First-principles data

NbMo$_{2}$S$_{4}$ (space group C2/m) | GGA-PBEsol | density of electronic states g(E) within roughly 0.2 eV on either side of the Fermi level: 0.436 states/eV per atom
Nb5W2 (space group R-3m) | GGA-PBEsol | density of electronic states g(E) within roughly 0.2 eV on either side of the Fermi level: 0.947 states/eV per atom
Zn3Al4Ga (space group R-3m) | optB88-vdW (remark: doubtful: it relaxed to a cell whose proportions differ from the given one's by over 8%) | density of electronic states g(E) within roughly 0.2 eV on either side of the Fermi level: 0.343 states/eV per atom
LuZr$_{4}$TiGe$_{4}$ (space group P4/m) | revTPSS | density of electronic states g(E) within roughly 0.2 eV on either side of the Fermi level: 0.939 states/eV per atom
UIr$_{3}$B$_{2}$ (space group P6/mmm), ε_[0001] = +0.5%, uniaxial | PBEsol+SOC | density of electronic states g(E) within roughly 0.2 eV on either side of the Fermi level: 1.017 states/eV per atom | largest on-site spin moment: 1.560 μB | maximum absolute site-resolved orbital moment m$_{orb}$: 1.567 μB
FeCoPd6 (space group P4/mmm) | HSE06 | density of electronic states g(E) within roughly 0.2 eV on either side of the Fermi level: 0.457 states/eV per atom | spin polarization around the Fermi energy: -55.15 % | largest on-site spin moment: 3.813 μB
Co$_{2}$NiCu (space group P2$_{1}$/m), ε_[100] = -1.5%, uniaxial | GGA-PBEsol | density of electronic states g(E) within roughly 0.2 eV on either side of the Fermi level: 1.019 states/eV per atom | spin polarization around the Fermi energy: -66.91 % | largest on-site spin moment: 1.647 μB | elastic strain energy: 1.947 meV per atom | uniaxial stress (tension positive): -3.983 GPa
Ba$_{4}$Co$_{2}$AuZn (space group P$\bar{6}$m2), at the lattice parameters of Ba$_{4}$Rh$_{2}$AuZn | r2SCAN+rVV10 (remark: doubtful: the cell isn't fully relaxed) | density of electronic states g(E) within roughly 0.2 eV on either side of the Fermi level: 1.017 states/eV per atom | spin polarization around the Fermi energy: -39.97 % | largest on-site spin moment: 1.865 μB
V$_{2}$InO$_{6}$ (space group C2/m) | WC | density of electronic states g(E) within roughly 0.2 eV on either side of the Fermi level: 0.350 states/eV per atom | spin polarization around the Fermi energy: 91.98 % | largest on-site spin moment: 0.369 μB
IrCo2NiSi4 (space group Pmmm) | GGA-PBEsol | density of electronic states g(E) within roughly 0.2 eV on either side of the Fermi level: 0.518 states/eV per atom
Y2Co4Si3P (space group P4mm), spins alternating (001) planes | GGA-PBEsol | density of electronic states g(E) within roughly 0.2 eV on either side of the Fermi level: 0.626 states/eV per atom | spin polarization around the Fermi energy: 15.68 % | largest on-site spin moment: 0.319 μB | energy relative to the ferromagnetically initialized state: 0.00 meV per Co atom
CaAu2Al (space group P63/mmc), on the lattice of CaCu2Al | r²SCAN | density of electronic states g(E) within roughly 0.2 eV on either side of the Fermi level: 0.378 states/eV per atom